First-principles data

Formula & System & Method & Remark & Initial-state O 1s binding-energy shift (relative to its element's mean in the defect-free film) [eV] & Initial-state O 1s binding-energy shift (relative to the same atom without the defect) [eV] \\
\hline
InGaZnO$_{4}$ in a low-density amorphous state at 5.53 g/cm³ & O atom (bonded to 2 In and 2 Zn; 2.86 Å from the defect) at interstitial H (charge -1; as H on metal; nearest metals In at 1.9 Å, In at 2.0 Å, Zn at 2.2 Å, Ga at 3.2 Å and Zn at 3.3 Å) & r²SCAN & not checked against measurements; a learned potential made the glass; usually not the lowest form at this charge; without the cell's charged background, about 0.2 eV higher per unit of positive charge; with the core hole its sign may differ & -0.04 & -0.22 \\